Computed values

Task: estimate the r2SCAN+rVV10 result for the reaction S-S + HCl → S-Cl + H-S of one molecule with one S-S bond in glassy GeS2 (at one 2.05 Å bond picked for a low transition state, with the attacked S bonded to 1 S and 1 Ge, and the leaving S to 1 S and 1 Ge at an angle of 100° to the bond, with the molecule beside it, before it reacts) (remark: a learned potential made the glass).
Answer: Bader charge on the attacked S atom -0.31 e, partial charge (Bader) on the leaving S -0.33 e, QTAIM charge of the molecule's Cl atom -0.31 e and atoms-in-molecules (AIM) net charge of the transferred hydrogen 0.31 e

Q: What does hybrid DFT (HSE06) give for the lithium-boron pair (Li_i–B_Si) in quartz (SiO2) (No. 154) (charge +1, spin 1/2, about C1 symmetry, nucleus: Si with 4 O at 1.59 to 1.67 Å, 1.67 Å from the atom with the most spin)?
A: The Voronoi spin population of the atom is -0.009 electrons, the Ns↑ − Ns↓ in the atom's PAW sphere is -0.004 electrons and the PAW-sphere p spin population of the atom is -0.010 electrons.

Task: estimate the binary-encounter-Bethe (BEB) theory on G0W0 levels//ωB97X-D3(BJ) result for gaseous WBr2 (name: tungsten dibromide) (remark: not checked against measurements).
Answer: total electron ionization cross section at 50 eV 14.7 Å², total electron ionization cross section at 70 eV 14.7 Å², total electron ionization cross section at 100 eV 13.7 Å², total electron ionization cross section at 200 eV 10.3 Å², total electron ionization cross section at 500 eV 5.81 Å² and total electron ionization cross section at 1000 eV 3.46 Å²

Task: estimate the RPBE//r2SCAN+rVV10 result for the etch step (*As)2(*AsH)GaF → the surface without it + GaF(g) (GaF leaving; once the site has reacted with 1 HF) on clean GaAs(110) surface (in-plane cell area of 1.35 nm²) (remark: not checked against measurements; a spin crossing wasn't calculated; it's only for a move to another site; the saddle may be that of another motion).
Answer: ΔE_overall (maximum of later-state minus earlier-state energy, incl. desorption) 2.17 eV

Task: estimate the hybrid DFT (HSE06) result for cobalt at the zinc position (Co_Zn) in MgZn7Se8 (No. 216) (chemically ordered alloy, 4b position with a first shell of 4 Se at a mean radius of 2.47 Å, each μ fixed at its elemental-phase value) (remark: a hybrid suits this metal reservoir poorly; not checked against measurements).
Answer: formation energy (EF = Eg/2) 0.20 eV, lowest-formation-energy charge state at midgap 0.00 e and defect formation energy at the valence band maximum (q = 0) 0.20 eV

Task: estimate the r2SCAN ΔSCF on r2SCAN+rVV10 geometries result for a C atom (in C2H5Zn; bonded to 2 H, C and Zn) of the adsorbed product of the step N-H* + ZnEt2 → N-ZnEt* + C2H6 on NH-terminated TiN(111) (1 ML of NH on the sites of the next N layer) (adsorbed at a surface density of 1.08 × 10¹⁴ per cm²) (remark: not checked against measurements; an idealized termination; the product may have lower forms; the hole is probably overscreened in this small cell).
Answer: core-level C 1s binding-energy shift (relative to C bonded to 2 H, C and Zn in gaseous ZnEt2, after adding the adsorbate-free surface's work function) -2.30 eV and final-state (screening) part of the C 1s shift (relative to C bonded to 2 H, C and Zn in gaseous ZnEt2, after adding the adsorbate-free surface's work function) -1.43 eV

Q: What does optB88-vdW//rev-vdW-DF2 give for the reaction SiHCl3* → SiCl3* + H* on Si-terminated NbSi2(10-12) precovered with 3.9 CH3O per nm² (A = 1.53 nm²) (remark: the same calculation in rev-vdW-DF2 missed its lab check on clean surfaces' barriers; the saddle is mainly another motion than the bond's breaking; the clean surface's value is doubtful)?
A: The transition-state destabilisation relative to the clean surface, both energies referenced to the gas (positive = less stable) is -0.11 eV.

Q: What does r2SCAN+rVV10 give for a gain peak (mostly the Si-H stretch of SiH bonded to three Si) in the infrared difference spectrum (after less before, reacting groups only, field normal to the surface, 20 cm-1 line width) of the step PH3(g) → PH2* + H* (at two bonded surface atoms (bare Ge and bare Ge)) on otherwise H-terminated Si(110) (simulation cell of 1.3 nm²) (remark: the product may have lower forms)?
A: The harmonic vibrational wavenumber ν̃ is 2165 cm-1.

Task: estimate the rev-vdW-DF2 result for the CCHCH(O)CHCH ring adsorbed on Pt(111) (remark: this method missed its lab check).
Answer: E_f [H2O(g)/CH4(g)/H2(g) reference] 6.35 eV

Task: estimate the RPBE//rev-vdW-DF2 result for SiH(CH3)3 adsorbed on Mo(110) precovered with 5.3 I per nm² (1.12 nm² cell) (remark: the same calculation in rev-vdW-DF2 missed its lab check on clean surfaces; an adsorbed state may be short-lived; it may split as it lands).
Answer: coverage-induced change in adsorption energy from the clean surface (positive if weaker) -0.24 eV

Q: What does HSE06 on r2SCAN geometries give for an O atom (bonded to 2 In and 1 Ga; 3.04 Å from the defect) at an O vacancy holding one H (charge +1; as H on metal; the missing O was bonded to 1 In and 2 Ga; nearest metals Ga at 1.6 Å, In at 2.1 Å, Ga at 2.1 Å, In at 3.5 Å and Ga at 3.7 Å) in amorphous In-Ga oxide (In:Ga = 1:1) (remark: such values missed their lab check; a learned potential made the glass)?
A: The C_Q(¹⁷O) is 3.00 MHz.

Q: What does r2SCAN on HSE06 geometries give for manganese at the zinc position (Mn_Zn) in wurtzite ZnO (charge 0, spin 5/2, about C3v symmetry, nucleus: Mn with 4 O at 2.03 to 2.04 Å, part of the defect and with the most spin) (remark: not checked against measurements)?
A: The e²Qq/h (⁵⁵Mn) is 4.42 MHz.

Task: estimate the LAK with a full core hole on r2SCAN geometries result for an O atom (neighbours Ga at 1.82 Å (which has 4 O), Zn at 2.04 Å (4 O), In at 2.15 Å (5 O); 4.0 Å from the defect) at an O vacancy (charge 0; the missing O was bonded to 2 In and 1 Zn; nearest metals Zn at 1.6 Å, In at 1.9 Å, In at 1.9 Å, Ga at 3.3 Å and Zn at 3.6 Å) in amorphous InGaZnO4 quenched at 3 K/ps (remark: such values missed their lab check; a learned potential made the glass).
Answer: defect-induced shift of the same atom's O K-edge onset -0.23 eV and centre-of-gravity shift of the O K-edge absorption spectrum with respect to the same atom in the defect-free cell -0.05 eV

Task: estimate the DFT (PBEsol) result for m-phase HfO2 (P21/c) containing yttrium at 6.25% and molybdenum at 3.12% of all cations (cell and ions relaxed to zero stress, single Hf29Y2MoO64 SQS cell) (remark: not checked against measurements).
Answer: pseudocubic short-axis length 5.109 angstrom, bpc (apc ≤ bpc ≤ cpc) 5.189 angstrom and longest pseudocubic lattice constant 5.282 angstrom

Task: estimate the ωB97M-V/SMD//B3LYP-D4 result for the third transition state of NH3-aided water attack on the silicon nitride model cluster Si(NH2)(OH)2-NH2 in aqueous solution (Si–N cleavage pathway) (3 further explicit waters, etchant at 1 mol/L, associative path; at this point: Si-N breaks).
Answer: Wiberg index of the scissile Si–N bond to the leaving group 0.12, IAO charge on the central Si atom 1.86 e and intrinsic atomic orbital (IAO) charge of the departing nitrogen -0.83 e

Task: estimate the rev-vdW-DF2 result for the reaction SiICH3* → SiCH3* + I* on Si-terminated HfSi(210) (axes b < c < a).
Answer: transition-state Si–I bond length for the bond being broken 3.37 angstrom, magnitude of the imaginary frequency at the transition state in the rigid-slab approximation 25 cm-1, q_ads(TS), net Bader charge -0.67 e and change in forward activation energy on including zero-point energy -0.01 eV

Q: What does HISS give for a Si dangling bond (backed by two Si and one Ge, a centre of the Pb family) with added OH near the interface of SiO2 on Si0.75Ge0.25(001) with the in-plane lattice parameter of the Si0.75Ge0.25 fixed to that of Si (0.9 Å deep in Si0.75Ge0.25, measured from interface 1) (remark: one site in one model; the site was built around H, so may be tight; a lower structure may be missing; includes a wider rearrangement of the stack; not checked against measurements)?
A: The binding energy (positive if bound) relative to a free OH radical, charge 0 before and after is 5.05 eV, the Eb(OH) relative to the isolated OH radical, Eb > 0 if bound, EF = EV of Si0.75Ge0.25 is 5.05 eV, the energy released on binding a free OH radical, Fermi level at the middle of the Si0.75Ge0.25 band gap is 5.05 eV and the energy released on binding a free OH radical, EF at the CBM of Si0.75Ge0.25 is 4.76 eV.

Task: estimate the optB86b-vdW result for a parallel bilayer of H-WTe2 on HfS2 in AbC CaC stacking (site order bottom to top, uppercase = anion, coherently strained layers) (remark: not checked against measurements; rough, as the gap is nearly or fully closed; sensitive to the choice of valence shells).
Answer: energy relative to AbC AbA stacking 80.54 meV per unit cell and vertical distance between the nearest atomic planes of adjacent layers 3.780 angstrom

Task: estimate the r2SCAN ΔSCF on r2SCAN+rVV10 geometries result for a surface O atom (bonded to Hf, and to C of the adsorbate; accepting an H bond from O; 0.6 Å above the adsorbate-free surface's top heavy atom) beside reacted hexafluorobutadiene (split into C4F5 (on O) and F (on Hf)) on aminated m-HfO2(001) surface with bridging NH2 and bridging OH coverages of 3.8 and 3.8 nm⁻², respectively (adsorbed at a surface density of 0.95 × 10¹⁴ per cm²) (remark: its lab check passed, but had no case like this; the surface is metastable, as it has a lower form; other products may be lower).
Answer: O 1s core ionization energy (relative to the vacuum level of the surface with no adsorbate, calibrated using one experimental peak) 535.64 eV, O 1s binding energy shift relative to the substrate peak 0.93 eV, O 1s initial-state shift vs. the substrate line 0.15 eV and final-state term of ΔEB(O 1s) relative to the substrate peak 0.78 eV

Q: What does DFT (r2SCAN) give for a perfect crystal of C11b WSi2 (strained in tension perpendicular to (112) at 0 K, lateral lattice vectors frozen, shear not allowed, minimal cell and hence no slip, tensile stress > 0)?
A: The normal component of stress at 15.75% extension is 36.9 GPa, the normal component of stress at 16.5% extension is 36.5 GPa, the normal component of stress at 18% extension is 35.2 GPa, the normal component of stress at 21% extension is 31.5 GPa and the normal component of stress at 24% extension is 28.1 GPa.

Task: estimate the G0W0@ωB97X-D3(BJ)//ωB97X-D3(BJ) result for gaseous ZnMe2(thf) (name: dimethyl(tetrahydrofuran)zinc).
Answer: electron binding energy of occupied level 1, numbered downward from the highest with degenerate levels taken together 8.9 eV

Task: estimate the r2SCAN+rVV10 result for one triplet O2 molecule in glassy HfAl2O5 (solute at rest in its lowest-energy site in one amorphous cell, centred 1.35 Å from the nearest atom of the solute-free host, minimum solute–host separation r(O–Al) = 2.11 Å) (remark: a learned potential made the glass; bonds of the glass change; the search can miss sites where the gas takes an electron or reacts).
Answer: harmonic vibrational frequency of the guest's highest mode with the glass atoms frozen 1500 cm-1, guest harm. vib. freq. (2nd highest, glass fixed) 350 cm-1, ω_harm of the guest (3rd highest mode, fixed host) 230 cm-1, harmonic wavenumber ν̃ of the 4th highest guest mode in a rigid glass matrix 200 cm-1, harmonic wavenumber ν̃ of the 5th highest guest mode in a rigid glass matrix 150 cm-1 and harmonic wavenumber ν̃ of the 6th highest guest mode in a rigid glass matrix 130 cm-1

Q: What does ωB97M-V//ωB97X-D3(BJ) give for the gas-phase proton-transfer reaction WBr5 + CH3CH2OH → W(CH3CH2O)Br4 + HBr (remark: this method missed its lab check on transition metals' reaction enthalpies; strong spin-orbit coupling is left out)?
A: The ΔH of reaction at 298 K is -59.5 kJ mol⁻¹, the ΔGr at 1 bar and 100 °C is -52.7 kJ mol⁻¹, the ΔGr at 1 bar and 200 °C is -50.4 kJ mol⁻¹, the ΔGr at 1 bar and 300 °C is -48.2 kJ mol⁻¹ and the ΔGr at 1 bar and 400 °C is -46.1 kJ mol⁻¹.

Q: What does LAK on r2SCAN geometries give for a Ga atom (neighbours O at 1.84, 1.91, 1.91, 1.96 and 2.06 Å; nearest metal Zn at 2.82 Å; 4.31 Å from the defect) at an O vacancy holding one H (charge 0; as H on metal; the missing O was bonded to 2 Ga and 1 Zn; nearest metals Ga at 1.7 Å, Ga at 1.9 Å, Zn at 2.0 Å, Zn at 3.1 Å and Ga at 3.3 Å) in a-Ga-Zn-O (cation ratio Ga:Zn = 2:1) (remark: a learned potential made the glass; it may ionize in a larger cell; this form is never the stable one in HSE06)?
A: The Ns↑ − Ns↓ in the atom's PAW sphere is 0.005 electrons, the atomic p spin population (PAW sphere) is 0.003 electrons and the d contribution to the atomic spin moment inside the PAW sphere is 0.001 electrons.